First-principles data

According to RPA@r2SCAN, Mg2AuAg (space group No. 225) (initialized in the I4/mmm phase) has a structural energy difference relative to the Fm-3m form of -0.70 meV per atom.